Computed values

crystal, symmetry, method, remark, result
Br1 Os1 P1, P2_1/c, r2SCAN+rVV10, -, formation energy per atom -0.15 eV per atom
(1 0 -1)-oriented I2 O4 Pb5 surface, C2/m, r2SCAN+rVV10, -, surface energy per unit area 0.35 J/m²
"CuAlS2 with 10^18 beryllium dopant atoms per cubic centimetre, synthesized at 950 °C with the anion share set to 1 and the copper share to 0.75", -, VASP (PBEsol), -, supersaturation expressed as a chemical potential difference -0.726 eV
LiPaO3, Immm, r2SCAN+rVV10, -, crystallographic density Dx 8.01 g/cc; formation energy ΔEcp relative to the most competing phases 97 meV per atom; E_coh per atom 6.76 eV per atom
Mg2V2O7 (magnesium pyrovanadate), C2/m, r2SCAN+rVV10, -, calculated band gap Eg 2.86 eV
Al1 Ga1 S3, P-3m1, HSE06, -, calculated band gap Eg 2.82 eV
Cu1 Li3 Te2, Ibam, r²SCAN, -, net magnetic moment μ 0.00 μB/atom
"GaP, doped with 10^18.4 cm⁻³ Mg, grown at 950 °C with anion share 0.5 and 10^−1 bar of hydrogen, annealed at 550 °C", -, HSE (33% exact exchange) defect energies in mass action, -, log10 hole carrier concentration (cm-3) 18.29
(0001)-oriented In1 Pt2 Sn2 surface, P6_3/mmc, RPBE, -, carbon adsorption energy calculated with the RPBE functional 4.58 eV; CH3 adsorption energy (RPBE) 0.96 eV; ΔE_C* − ΔE_CH3* from RPBE 3.63 eV
20-micron 2H-Si at a doping level of 4e15/cm³, -, PBEsol, -, energy above the parent binary compounds 5.8 meV per atom
Sc3BTe, Pm-3m, r2SCAN+rVV10, -, net magnetic moment μ 0.00 μB/atom
"CdTe (dopant: P, doping density: 10^16.8/cm³, growth: 480 °C at anion share 0.42)", -, our DFT code (r2SCAN), "in holes, at the solubility limit", log₁₀(doping limit/cm⁻³) 18.15
Ca1 F6 Mg2, Pnma, r²SCAN, -, formation energy per atom -3.98 eV per atom
As1 I2 Y2, R-3m, vdW-DF-cx, -, crystallographic density Dx 5.48 g/cc; density of states at the Fermi energy 0.28 per eV per atom
Co5 Ni26 Si12, P321, r²SCAN, -, mean atomic volume 10.7 Å^3/atom
(1 1 -1)-oriented Ac1 B2 C2 Th1 surface, P2/m, r²SCAN, -, surface energy per unit area 0.79 J/m²